Calculated properties

| Crystal | Space group | Method | Nearest neighbours (H–O) [Å] | Nearest neighbours (P–O) [Å] | Nearest neighbours (P–F) [Å] | Nearest neighbours (Cu–O) [Å] | Nearest neighbours (K–O) [Å] |
|---|---|---|---|---|---|---|---|
| Cu2F2H3KO8P2 | C2/m | r2SCAN+U | 0.97 | 1.50 | 1.61 | 1.95 | 2.75 |